Compound  Case  Theory  Remark  Energy relative to AbA Ba stacking [meV per unit cell]  Interlayer spacing between the facing atomic planes [Å]  Electrostatic potential step (vacuum above minus below) [mV]
a bilayer of boron phosphide on WSSe (S-W-Se from the bottom) in AbA Ac stacking  sites lettered from the bottom, anions in capitals, strained to a common lattice  r2SCAN+rVV10  not checked against measurements  27.48  3.881  766.3